crystal  space group  functional  r2SCAN E_g w/o SOC [eV]
PbP7  P21/c  DFT-r2SCAN  1.00
C12H12BrPS  P-1  DFT-r2SCAN  2.61